| Formula | System | Theory | Shortest Mo-Rh distance [Å] | Bader charge of the Mo solute [e] | Expansion normal to the boundary, relative to the clean one [Å] |
|---|---|---|---|---|---|
| Mo at the Σ3(111)[1-10] symmetric tilt CTB of fcc Rh | substitutional at Rh site, 3.2 solute atoms/nm² | DFT-r2SCAN | 2.66 | 1.06 | 0.02 |